F- and NH-terminated amorphous Si3N4 (4.3 and 4.3 per nm², respectively), O atom (bonded to N of the surface) of reacted O3 (split into O (on N) and O2 (on Si)), coverage 0.86 per nm²; r2SCAN ΔSCF on r2SCAN+rVV10 geometries (remark: its lab check passed, but had no case like this; one small patch, and a learned potential made the glass; the surface is metastable, as it has a lower form; other products may be lower; less sure, as electrons probably drifted into a level that the hole pulls down); binding energy E_b of the oxygen 1s level with respect to the vacuum level of the surface without adsorbates (calibrated to one measured line): 537.65 eV
hydroxylated (0001) surface of hexagonal La2O3 with 10.0 OH groups per nm², surface O atom (bonded to H and 2 La, and to Al of the adsorbate; donating an H bond to O; 0.2 Å above the adsorbate-free surface's top heavy atom) beside the adsorbed product of the step O-H* + AlMe2Cl → O-AlMeCl* + CH4, coverage 0.83 per nm²; PBEsol ΔSCF on r2SCAN+rVV10 geometries (remark: its lab check passed, but had no case like this; one of several forms of this termination; the surface is metastable, as it has a lower form; the product may have lower forms; a little less sure, as it converged slowly); binding energy E_b of the oxygen 1s level with respect to the vacuum level of the surface without adsorbates (calibrated to one measured line): 535.19 eV